Calculated properties

When the cleavage of the Ge–O bond by H<sub>3</sub>PO<sub>4</sub> in water for the Ge(OH)<sub>3</sub>-OSiH<sub>3</sub> cluster model of oxidized SiGe (microsolvated by 2 extra waters, 1 mol/L etchant, associative route) is calculated with LC-ωPBE-D3(BJ)/SMD//B3LYP-D4 (remark: this method missed its lab check; the change with temperature is unreliable), the lg(k/s⁻¹) per bond from Eyring theory at 80 °C and c(etchant) = 1 mol/L is 4.8 and the lg(k/s⁻¹) per bond from Eyring theory at 160 °C and c(etchant) = 1 mol/L is 4.3.
When the aqueous cleavage of the Si-H bond of Si(SiH3)2F-H (a cluster model of silicon) by acid hydrolysis with H3O⁺ (3 further explicit waters, etchant at 1 mol/L, associative path) is calculated with ωB97M-V/C-PCM//B3LYP-D4 (remark: this method missed its lab check; the change with temperature is unreliable; probably too high, as the hydronium must stay beside the bond), the lg(k/s⁻¹) per bond from Eyring theory at 80 °C and c(etchant) = 1 mol/L is -6.0 and the lg(k/s⁻¹) per bond from Eyring theory at 160 °C and c(etchant) = 1 mol/L is -4.2.
When the aqueous cleavage of the Si-Si bond of Si(NH2)3-SiH3 (a cluster model of silicon-rich nitride) by F⁻ (microsolvated by 3 extra waters, 1 mol/L etchant, associative route) is calculated with PBE0-D3(BJ)/SMD//B3LYP-D4 (remark: this method missed its lab check; the change with temperature is unreliable), the lg(k/s⁻¹) per bond from Eyring theory at 80 °C and c(etchant) = 1 mol/L is 2.0.
We ran PBE0-D3(BJ)/SMD//B3LYP-D4 on the aqueous Hf(OH)F<sub>2</sub>-OHf(OH)<sub>3</sub> + HF<sub>2</sub>⁻ reaction (Hf–O cleavage, HfO<sub>2</sub> cluster model) (3 extra explicit H2O, [etchant] = 1 M, incoming ligand coordinates to the metal first) (remark: this method missed its lab check; the change with temperature is unreliable; the metal has fewer neighbors than in many solids, so may react far more easily than its film; the metal may hold too few waters; ωB97M-V's barriers on metals are below measured ones; forms with a further bridge, which can be much lower, were left out) and found that its lg(k/s⁻¹) per bond from Eyring theory at 80 °C and c(etchant) = 1 mol/L is 3.5.
We ran ωB97M-V/C-PCM//B3LYP-D4 on water attack on cluster-modeled ScN (ScCl<sub>2</sub>(H<sub>2</sub>O)-NHSc(OH)<sub>2</sub>(H<sub>2</sub>O)) with Sc-N bond rupture in aqueous solution (3 extra explicit H2O, pure water, hydrolysis reaction) (remark: this method missed its lab check; the change with temperature is unreliable; the metal has fewer neighbors than in many solids, so may react far more easily than its film; the metal may hold too few waters; ωB97M-V's barriers on metals are below measured ones; forms with a further bridge, which can be much lower, were left out) and found that its per-bond log10 TST rate (rate in s⁻¹) in water alone at T = 80 °C is 1.8 and its per-bond log10 TST rate (rate in s⁻¹) in water alone at T = 160 °C is 3.7.
We ran PBE0-D3(BJ)/SMD//B3LYP-D4 on Si-Ge bond breaking by H2O, with assistance from H<sub>3</sub>PO<sub>4</sub>, in the water-solvated Si(GeH<sub>3</sub>)<sub>3</sub>-GeH<sub>3</sub> cluster model of SiGe (3 extra explicit H2O, [etchant] = 1 M, direct route, no adduct) (remark: this method missed its lab check; the change with temperature is unreliable; rough, as its top isn't a saddle; ωB97M-V's barriers for Ge and SiGe are far above those from measured etch rates) and found that its lg(k/s⁻¹) per bond from Eyring theory at 80 °C and c(etchant) = 1 mol/L is -10.6 and its lg(k/s⁻¹) per bond from Eyring theory at 160 °C and c(etchant) = 1 mol/L is -8.1.
We ran ωB97M-V/C-PCM//B3LYP-D4 on the aqueous-phase H<sub>2</sub>O<sub>2</sub> oxidation of the Si(SiH<sub>3</sub>)(OH)<sub>2</sub>-SiH<sub>3</sub> cluster model of Si at its Si-Si bond (stepwise oxidation mechanism, 6 additional explicit waters, etchant concentration 1 mol/L) (remark: this method missed its lab check; the change with temperature is unreliable) and found that its lg(k/s⁻¹) per bond from Eyring theory at 80 °C and c(etchant) = 1 mol/L is -2.3.
When bond-breaking attack by aqueous HF, with H<sub>3</sub>O⁺ present, on the Ga–O bond of the Ga-silicate model cluster Ga(OH)<sub>2</sub>(H<sub>2</sub>O)–OSi(OH)<sub>3</sub> (route starting with metal binding of the new group, in 1 M pre-associated etchant with 3 extra explicit solvent waters) is calculated with r2SCAN-D4/SMD//B3LYP-D4 (remark: this method missed its lab check; the change with temperature is unreliable; the metal has fewer neighbors than in many solids, so may react far more easily than its film; the metal may hold too few waters; ωB97M-V's barriers on metals are below measured ones; forms with a further bridge, which can be much lower, were left out), the log₁₀(k<sub>TST</sub>/s⁻¹) per bond (80 °C, [preassociated etchant] = 1 M) is 6.1.